DFT results

HSE06 hybrid DFT predicts that SeBr4 (I-43m) has a theoretical minimum direct band gap of 3.12 eV. HSE06 hybrid DFT gives KLi2Sb (Fm-3m) a theoretical minimum direct band gap of 2.38 eV. GGA-PBE predicts that TlTm2SCl5 (P-1) (remark: 4f levels left out) has a theoretical minimum direct band gap of 3.89 eV. r2SCANh gives BC2N (Pmmn) a theoretical minimum direct band gap of 2.10 eV, a ρ_calc of 2.19 g/cm3 and an energy relative to competing phases of 255 meV/atom. HSE06 hybrid DFT predicts that NbSeI3 (C2/c) has a theoretical minimum direct band gap of 1.55 eV. HSE06 hybrid DFT gives Li11Sr2N5 (Cmmm) a theoretical minimum direct band gap of 0.73 eV. HSE06 hybrid DFT predicts that ordered Na0.5Li0.5F (Fd-3m) has a theoretical minimum direct band gap of 9.62 eV. r2SCAN meta-GGA predicts that TlIrF6 (R-3m) has a theoretical minimum direct band gap of 0.29 eV. HSE06 hybrid DFT predicts that ZnIn2I4 (P21) has a theoretical minimum direct band gap of 2.81 eV. HSE06 hybrid DFT gives SnOsS (P21/c) a theoretical minimum direct band gap of 0.78 eV. HSE06 hybrid DFT predicts that Bi3O4Cl (P4/mmm) has a theoretical minimum direct band gap of 2.51 eV. HSE06 hybrid DFT predicts that PdSe6I2 (P-1) has a theoretical minimum direct band gap of 1.22 eV. r2SCAN0 gives TlB2F7 (P-6m2) a theoretical minimum direct band gap of 8.73 eV, a theoretical Eg^SOC of 7.91 eV, a ρ_calc of 3.50 g/cm3 and an energy relative to competing phases of 30 meV/atom. r2SCAN meta-GGA gives perovskite KZnF3 (Pm-3m) a theoretical minimum direct band gap of 6.61 eV. r2SCAN+rVV10 predicts that BaAu2Se2 (Fmmm) has a theoretical minimum direct band gap of 1.16 eV. HSE06 hybrid DFT predicts that Cs2SnAs2S6 (P-3m1) has a theoretical minimum direct band gap of 1.21 eV.